| Crystal | Space group | System | Functional | Remark | Volume [Å³ per atom] |
|---|---|---|---|---|---|
| ZnLa4As4O | No. 215 | under biaxial strain of +1.5% in the (001) plane | SevenNet-l3i5+D3(BJ) (machine-learned potential) | - | 25.1 |
| TaAlBa2O6 | No. 225 | - | DFT-PBE | - | 12.9 |
| Fe2BiRuO6 | No. 146 | - | DFT-PBEsol | doubtful | 11.3 |
| SnLi2 | No. 225 | - | DFT-PBEsol | - | 22.5 |